Calculated properties

Calculations on GaGePt [Pnma, No. 62] with GGA-PBEsol yield a magnetic moment per atom of 0.0 Bohr magnetons per atom.